Calculated properties

Crystal, Case, Method, Remark, Result
gaseous HfH⁺, cation of: hafnium monohydride, ωB97M-V//ωB97X-D3(BJ), spin-contaminated, multiplicity of the most stable spin state 1
"4H-SiC(0001), with one H on each top Si atom, after adsorbing 3.1 HF per nm²", surface area of 0.98 nm² per cell, HSE06//r²SCAN+rVV10, "a rebuilt layer, which a real surface needn't reach; on the hexagonally stacked one of this polytype's two terraces; r2SCAN+rVV10 missed its lab check on level shifts", "vacuum level offset between the modified and unmodified surfaces (modified minus unmodified), referenced to the bulk-like region of the slab 0.16 eV"